Simulation summary

RPBE//r²SCAN+rVV10 run on Si(100)-p(2×2) + 8.5 Cl/nm², adsorbed on the bare buckled-dimer surface, removal of one surface atom as SiCl2(g), in-plane supercell area: 1.18 nm2 (remark: not checked against measurements; a rebuilt layer, which a real surface needn't reach; an upper bound) finished: lowest removal energy found among the sites, with any ligands supplied by the surface = 0.65 eV